{"compound": "ordered Mg0.5Hg0.5SiAs1.5P0.5", "space_group": "P1", "method": "HSE06 hybrid DFT", "cell volume per atom [A^3/atom]": 22.9}
{"compound": "CuNiRu", "space_group": "P4mm", "method": "HSE06 hybrid DFT", "remark": "doubtful: it relaxed to a cell whose proportions differ from the given one's by over 8%", "cell volume per atom [A^3/atom]": 12.6}
{"compound": "In3GaP4", "space_group": "P3m1", "method": "PET-OMat-S (machine-learned potential)", "cell volume per atom [A^3/atom]": 25.1}
{"compound": "AlGaNbTi", "space_group": "Pmmm", "method": "DFT (PBEsol)", "cell volume per atom [A^3/atom]": 15.7}
{"compound": "PdNi3Si4", "space_group": "Amm2", "system": "+2% biaxial strain in the (100) plane", "method": "optPBE-vdW", "cell volume per atom [A^3/atom]": 12.8}
{"compound": "YLaO2H2", "space_group": "P-4m2", "system": "(2+2) SL", "method": "SG4", "cell volume per atom [A^3/atom]": 13.3}
{"compound": "In3HfN4", "space_group": "Pm-3m", "system": "(110) plane strained biaxially by -0.8%", "method": "TPSS", "cell volume per atom [A^3/atom]": 12.8}
{"compound": "Sc2Rb2F4Br3Cl", "space_group": "I4mm", "system": "(001) plane strained biaxially by -4.5%", "method": "r2SCAN meta-GGA", "cell volume per atom [A^3/atom]": 23.2}
{"compound": "In2ZnLa3", "space_group": "P4/mmm", "system": "(001) plane strained biaxially by +2.25%", "method": "DFT (PBEsol)", "cell volume per atom [A^3/atom]": 28.4}
{"compound": "ordered PbSe1.5S0.5", "space_group": "R-3m", "method": "HSE06 hybrid DFT", "cell volume per atom [A^3/atom]": 28.8}
{"compound": "AlZnAgSc", "space_group": "F-43m", "method": "HSE06 hybrid DFT", "cell volume per atom [A^3/atom]": 17.2}
{"compound": "NbSi2C3", "space_group": "I-4m2", "method": "DFT (PBEsol)", "cell volume per atom [A^3/atom]": 11.6}